[HISS] MgCdS₂(112̄0) surface in R3m, No. 160, film 4.1 angstroms in thickness: calculated VBM–CBM gap = 4.1 eV
[HSE06] Zr₂TiGa₂(101) surface in P4/mbm, No. 127, film 11.6 angstroms in thickness: calculated VBM–CBM gap = 0.0 eV
[r2SCAN-L] TiCoSn(101̄0) surface in P6₃/mmc, No. 194, film 11.4 angstroms in thickness: calculated VBM–CBM gap = 0.0 eV
[r²SCAN] IrCu in C2/m: calculated VBM–CBM gap = 0.0 eV
[HSE06] YFeIrSi₂(100) surface in I4̄m2, No. 119, film 6.0 angstroms in thickness: calculated VBM–CBM gap = 0.0 eV
[HSE12] Mg₄NbRh₅ in P4/mmm, No. 123: calculated VBM–CBM gap = 0.0 eV
[PBEsol] ZrRh₃Zn₂(101̄0) surface in P3̄m1, No. 164, film 3.8 angstroms in thickness: calculated VBM–CBM gap = 0.0 eV
[HSE06+D3(BJ)] ThBrCl in P2₁/m, No. 11, sheet, 1L nanosheet: calculated VBM–CBM gap = 0.0 eV
[HISS] CdSn₄Se₅ in I4/m, No. 87: calculated VBM–CBM gap = 0.5 eV
[LDA] MgAgCl₃(101̄1) surface in R3̄, No. 148, film 10.7 angstroms in thickness: calculated VBM–CBM gap = 2.8 eV
[OFR2] SrTiO₃ in P2₁/m, No. 11: calculated VBM–CBM gap = 4.1 eV [observed: SrTiO3 (perovskite): band gap 3.2 eV (approximate value)]
[HSE06] MgZrO₃ in R3̄, No. 148: calculated VBM–CBM gap = 6.3 eV
[HSE06] Sr₂CuP₂O₈(001) surface in C2/m, No. 12, film 12.6 angstroms in thickness (remark: not the ground state): calculated VBM–CBM gap = 3.7 eV
[HSE06] YAuSi(101̄0) surface in P6̄2m, No. 189, film 18.0 angstroms in thickness: calculated VBM–CBM gap = 0.0 eV
[HSE06+D3(BJ)] TaMo₃Se₆Te₂ in Cm, No. 8: calculated VBM–CBM gap = 0.0 eV
[vdW-DF3-opt1] PdAu₂Sn₄ in C2/m, No. 12: calculated VBM–CBM gap = 0.0 eV
[HSE06] PtPdAuGa in P4mm, No. 99: calculated VBM–CBM gap = 0.0 eV
[r²SCAN] ScAu₅(101̄0) surface in P6̄2m, No. 189, film 4.3 angstroms in thickness: calculated VBM–CBM gap = 0.0 eV
[HSE06] Pb₄Cd₃TeS₂Se₄ in Cm, No. 8 (remark: doubtful: the cells may differ in a second way, such as a distortion that only some of them made, so their differences needn't come from the stated change): calculated VBM–CBM gap = 1.0 eV
[HSE06] NdPtIn in P6̄2m, No. 189: calculated VBM–CBM gap = 0.0 eV
[HSE12s] Hf₅VNb₂Co₄ in I4/mmm, No. 139: calculated VBM–CBM gap = 0.0 eV
[HSE06] Co₃Si₂(101̄0) surface in P3̄m1, No. 164, film 9.7 angstroms in thickness: calculated VBM–CBM gap = 0.0 eV
[r²SCAN] Ru₂CuCo₂ in Cm, No. 8: calculated VBM–CBM gap = 0.0 eV
[PBEsol+DMFT] MnO₂(110) surface in I4/m, No. 87, film 6.9 angstroms in thickness (remark: not the ground state): calculated VBM–CBM gap = 0.9 eV [observed: bulk MnO2 (α, I4/m): band gap 1.3 eV]